HSE06 gives Ir$_{2}$Nb$_{3}$Zr$_{3}$ (space group #25) a DOS within ~0.2 eV of E$_{F}$ of 0.617 states/eV per atom, a VRH shear modulus G of 57.71 GPa, a Young's modulus (Voigt–Reuss–Hill average) of 157.3 GPa, a Hill-averaged Poisson ratio of 0.363, a longitudinal sound velocity v$_{l}$ (polycrystalline) of 4.996 km/s and an isotropic aggregate V$_{S}$ of 2.318 km/s.